First-principles data

r²SCAN gives MgAu4Zn2 in I4/mmm a quadrupole coupling size (Zn) of 2.33 MHz and a highest NQR line (Zn) of 0.683 MHz.